First-principles data

We ran PBEsol (partly with r2SCAN force constants) + T-matrix and Boltzmann transport on interstitial N in beta-Ga2O3 (C2/m) (neutral, 1 unpaired electron, 1e20 defects/cm³, axes b < c < a) (remark: the same calculation in r2SCAN missed its lab check; leaves out scattering by the defect's spin or reorientation) and found that its lattice contribution to the thermal conductivity parallel to a at room temperature is 11.6 W/m-K, its lattice thermal conductivity along the b axis at room temperature is 18.5 W/m-K and its phonon thermal conductivity normal to the (001) plane at room temperature is 15.2 W/m-K.

When a Pt interstitial (Pt<sub>i</sub>) in β-silicon carbide (charge state +2, free-carrier scattering neglected) is calculated with HSE06 (partly with r2SCAN force constants) + T-matrix and Boltzmann transport (remark: the same calculation in r2SCAN missed its lab check on dopants that give free carriers; the defect's scattering is probably a little low; may not be converged in the phonon mesh; rough, as it's largely extrapolated to long waves; from a small supercell, whose images affect the defect strongly), the phonon thermal conductivity at room temperature and a defect density of 1 × 10²¹ cm⁻³ is 33.2 W/m-K.